crystal & symmetry & theory & formation energy [eV/atom] \\
\hline
YMn2Ga2C & No. 123 & r2SCAN meta-GGA & -0.44 \\